Simulation summary

formula	space group	case	method	calculated E_g [eV]
Fe-Rh-Ni compound Fe₂RhNi	#123	-	WC	0.00
CuGaAsBr	#24	under uniaxial strain of -2.25% in the [100] direction	hybrid DFT (HSE06)	0.97
TaNbMoP3	P3m1	+2% biaxial strain in the (0001) plane	DFT (PBEsol)	0.00
Ge2STe	Cm	-	GW (G₀W₀@PBE)	0.58